Calculated properties

PET-MAD-S 1.6 (machine-learned potential) run on rhombohedral ordered Cd₀.₂Zn₀.₈Se [No. 160] finished: lowest zone-centre optic mode frequency (negative when imaginary) = 30.88 cm⁻¹
GGA-PBEsol run on MgHfZrPd [P4mm] finished: V/N = 19.4 A^3/atom
r2SCAN+rVV10 run on rhombohedral CaCsSCl [No. 160], lattice fixed to that of CaTlSCl finished: lowest zone-centre optic mode frequency (negative when imaginary) = 89.67 cm⁻¹
r²SCAN run on trigonal CdHg₃Zn₂Te₆ (cadmium mercury zinc telluride) [No. 156] (remark: without LO-TO splitting) finished: ω_max(Γ) = 186 cm⁻¹